HfTaC₂(110) surface (space group P4/mmm), outermost layer HfTaC₂, subsurface HfTaC₂ / r2SCAN meta-GGA / tensile surface stress averaged over directions: 3.8 N/m